Computed values

| formula | space group | case | method | magnetic moment per atom [Bohr magnetons per atom] |
|---|---|---|---|---|
| Sc3VO4Br4 | Fmm2 | at 1.5 GPa | r2SCAN+D3(BJ) | 0.17 |